DFT results

FeLi₃O₁₂V₄ (P1, no. 1) / r2SCAN+U / K_0: 61 GPa
BLiY (Cmcm, no. 63) / r²SCAN / K_0: 33 GPa
MgAgAs-type AuPbY / r²SCAN / K_0: 80 GPa
β-AlGaO₃ / r²SCAN / K_0: 193 GPa
CdMg₂Se₅Zn₂ (Imm2, no. 44) / r²SCAN / K_0: 55 GPa
ThSe2 (Pnma) / r2SCAN+rVV10 / K_0: 87 GPa
orthorhombic ZnSnN2 (Pna21) / r²SCAN / K_0: 151 GPa
Cd₂Hg₂MgTe₅ (I-4m2, no. 119) / r²SCAN / K_0: 40 GPa
MgS₃Sc₂ (C2/m, no. 12) / r²SCAN / K_0: 96 GPa
Cs3CoBr5 (I4/mcm) / r2SCAN+U / K_0: 12 GPa
BiO₄Re (Cmcm, no. 63) / r²SCAN / K_0: 148 GPa
N₃PSi (Cc, no. 9) / r²SCAN / K_0: 148 GPa
Cu₂S₂SeZr (C2/m, no. 12) / r²SCAN / K_0: 51 GPa
RbCuMnS2 (Cmme) / r²SCAN / K_0: 38 GPa
GaTi₂W (Fm-3m, no. 225) / r²SCAN / K_0: 170 GPa
BiInO₈Ta₂ (P-1, no. 2) / r²SCAN / K_0: 147 GPa